Calculated properties

Ga dangling-bond centre with two As and one O neighbours near the interface of Al2O3 and cation-terminated In0.5Ga0.5As(001), 0.5 Å into the In0.5Ga0.5As from interface 2, the lower cation-terminated (001) face of In0.5Ga0.5As against Al2O3, total charge 0, reaction: Ga-F + H2O → Ga-OH + HF | r2SCAN (remark: one path at one site in one model; an end point may not be fully relaxed; more than one step, with one saddle converged; not checked against measurements) | energy of the transition state relative to the neutral passivated site alone and H2O in the gas: 0.63 eV